Simulation summary

formula & case & theory & remark & core-level Hf 4f7/2 binding energy (from the vacuum level of the adsorbate-free surface, calibrated to one measured line) [eV] \\
\hline
HfO$_2$(001) (monoclinic, aminated, 3.8 bridging NH$_2$ + 3.8 bridging OH per nm²) & surface Hf atom (bonded to 5 O and N, and to N of the adsorbate; 1.2 Å below the adsorbate-free surface's top heavy atom) beside reacted Sn(NMe2)4 (turned into C8H25N4Sn (with H from the slab, on Hf and N)), adsorption density 0.95 nm⁻² & HSE06 ΔSCF on r²SCAN+rVV10 geometries & its lab check passed, but had no case like this; the surface is metastable, as it has a lower form; its calibration, in a metal, may not carry over; other products may be lower; less sure for a transition metal in a compound & 20.76 \\